Computed values

At the LDA level, Ag3F8H4Li (space group R-3m) (at 6 GPa) shows an electron effective mass of 0.58 electron masses. According to GLLB-SC, wurtzite CSi (-0.75% uniaxial strain along [11-20]) has an electron effective mass of 0.37 electron masses. In the lab, unstrained CSi (α, wurtzite, P63mc) shows an electron mass of 0.6 m_e. At the PBE level, AlGa2InP4 (space group Pm) (-1% uniaxial strain along [001]) (remark: doubtful) shows an electron effective mass of 0.18 electron masses. At the PBE+D3(BJ) level, HfSe6SnZr (space group P3m1) (remark: doubtful: the gap is so narrow that the bands may be inverted) shows an electron effective mass of 0.40 electron masses. At the WC level, AlIn5P6 (space group P-4m2) (+2.4% uniaxial strain along [001]) shows an electron effective mass of 0.06 electron masses. At the LDA level, Ge3Mg5O8 (space group Cm) (at 1 GPa) (remark: doubtful: the cell isn't fully relaxed) shows an electron effective mass of 0.43 electron masses. At the r²SCAN level, ZrTiCl8 (space group P2) (+0.5% biaxial strain in the (001) plane) (remark: doubtful) shows an electron effective mass of 5.59 electron masses. At the r2SCAN+D3(BJ) level, paraelectric ISSb (space group Pnma) (+2.4% uniaxial strain along [010], other dimensions held) (remark: doubtful: the result may have an error that comes from the set-up or the analysis) shows an electron effective mass of 0.38 electron masses. At the PBE level, Hf2ZrTiO8 (space group I-4) (+2.4% biaxial strain in the (100) plane) shows an electron effective mass of 2.42 electron masses. According to PW91, GeHfO4 (space group P-421m) (-1.2% biaxial strain in the (001) plane) has an electron effective mass of 0.46 electron masses. According to LDA, Ge5N8Si (space group Pm) (-2.4% biaxial strain in the (001) plane) has an electron effective mass of 0.32 electron masses. According to PBE, Mg2SnSiO6 (space group R3) has an electron effective mass of 0.37 electron masses. At the BLYP level, LaNaO6Ti2 (space group I-42m) shows an electron effective mass of 0.76 electron masses. According to r²SCAN, BaCaZr2O6 (space group P4/mmm) has an electron effective mass of 0.52 electron masses. According to PBE+D3(BJ), MoS2Se2W (space group P-6m2) has an electron effective mass of 0.62 electron masses. At the r²SCAN level, Al2Cl6CsRb (space group F-43m) shows an electron effective mass of 0.41 electron masses.